crystal & space group & system & method & result \\
\hline
rock-salt calcium telluride & - & under an applied pressure of 1.5 GPa & rev-vdW-DF2 & CBM effective mass 0.34 m0 \\
rock-salt TiC & Fm-3m & +3.38% shear strain between [110] and [001] & MEAM (force field) & ΔE vs. the undeformed cell 4.949 meV atom⁻¹; shear stress component 4.321 GPa \\